Formula; Space group; Case; Method; Remark; E_form [eV/atom]
HfZrS4; P2_1/m; -; vdW-DF; doubtful: it includes the strain energy of another functional's geometry; -1.81
AgSb2AlSe5; P3m1; sheet, 1 layer; rev-vdW-DF2; -; -0.31
Cs2Te3; Cmc21; -; MACE-MPA-0 (machine-learned potential); doubtful: it relaxed to a cell whose proportions differ from the given one's by over 8%; -0.80
Hf8C5; R-3m; -; TPSS; -; -0.90
ScNi6C2Te2; Pm; -; PBEsol; -; -0.06
Nb3Co5Ni3; Cm; -; r2SCAN; doubtful: it includes the strain energy of another functional's geometry; -0.04
Ta2W3Ge2Si8; Fmm2; -; SevenNet-l3i5 (machine-learned potential); -; -0.29
Na2Bi2SeS3; Imm2; -; LDA; -; -0.79